Simulation summary

* PrCr2Si2C in P4/mmm: r2SCAN highest phonon frequency ω_max 625 1/cm, phonon band center 284 1/cm, Θ_D from the first moment of the phonon DOS 545 K, maximum phonon gap 73 1/cm, vibrational energy at 0 K 52.8 meV per atom, constant-volume specific heat capacity at 298 K 0.402 J/(g K)
* MnPr2BaS5 in I4/mcm: r2SCAN highest phonon frequency ω_max 403 1/cm, ω_LO,max at Γ 402 1/cm, phonon band center 167 1/cm, Θ_D from the first moment of the phonon DOS 321 K, maximum phonon gap 77 1/cm, vibrational energy at 0 K 31.1 meV per atom